Calculated properties

Compound; Space group; System; Method; Mean density of states in a window of roughly ±0.4 eV centred on EF [states/eV per atom]
orthorhombic NZnZr3; Cmcm; neutral vacancy on the Zr sublattice (14-fold site), 30-atom host supercell; HISS; 0.498
tetragonal Ba2Cu3LaO7; P4mm; Br on the O site (site 3 of 4), 1 in every 28 substituted; r2SCAN+D4; 0.337